Computed values

Formula & Space group & Method & Remark & Highest Γ-point phonon frequency [cm-1] \\
\hline
iridium manganese telluride Ir$_2$MnTe$_6$ & C2/m & PBEsol & without LO-TO splitting & 252 \\
intermetallic Ba$_2$CuZn & Amm2 & PBEsol & without LO-TO splitting & 149 \\
ordered Ga$_{0.2}$Al$_{0.8}$N & I$\bar{4}$ & PBEsol & without LO-TO splitting & 721 \\
cobalt palladium silicide CoPdSi & P4/nmm & PBEsol & without LO-TO splitting & 424 \\
silver tin antimonide AgSn$_5$Sb$_4$ & I4/mmm & PET-MAD-S 1.6 (machine-learned potential) & without LO-TO splitting & 134 \\
In$_2$GaAs$_2$Sb & I$\bar{4}$m2 & MACE-MPA-0 (machine-learned potential) & without LO-TO splitting & 215 \\
barium nickel germanide BaNiGe & P4/nmm & PET-OMat-S (machine-learned potential) & without LO-TO splitting & 242 \\
Cs$_2$AsF$_5$ & I4mm & SevenNet-0+D3(BJ) (machine-learned potential) & without LO-TO splitting & 557 \\
tantalum sulfide TaS$_5$ & P2$_1$/m & rVV10 & without LO-TO splitting & 494 \\
intermetallic Co$_2$Cu$_5$ & R$\bar{3}$m & MACE-MPA-0 (machine-learned potential) & without LO-TO splitting & 237 \\
intermetallic FeRhCo$_2$ & I$\bar{4}$m2 & PET-OMat-S (machine-learned potential) & without LO-TO splitting & 245 \\
ordered Cd$_{0.25}$Zn$_{0.75}$S$_{0.75}$Te$_{0.25}$ & Cm & PET-MAD-S 1.6+D3(BJ) (machine-learned potential) & without LO-TO splitting & 310 \\
iron boride Fe$_5$B$_2$ & Cmmm & SevenNet-0 (machine-learned potential) & without LO-TO splitting & 675 \\
BaPtTe & P63/mmc & PBEsol & without LO-TO splitting & 141 \\
Y3Sc2InN6 & C2/m & PBEsol & without LO-TO splitting & 588 \\
intermetallic SrYZn$_2$Ga$_2$ & P$\bar{3}$m1 & MACE-MPA-0 (machine-learned potential) & without LO-TO splitting & 181 \\